First-principles data

rhombohedral HoKO₂ (R3̄m), gap: own, wavelength: 589, thickness: 500 by r²SCAN with independent particles and r²SCANh's gap, where absorption reaches 1 per μm (remark: by direct transitions alone, 0.23 eV above the indirect gap) -> photon energy at which absorption reaches 1 per μm 5.60 eV
thortveitite-type In₂Si₂O₇ by r²SCAN with independent particles and HSE06's gap, where absorption reaches 1 per μm (remark: by direct transitions alone, 0.21 eV above the indirect gap) -> photon energy at which absorption reaches 1 per μm 4.93 eV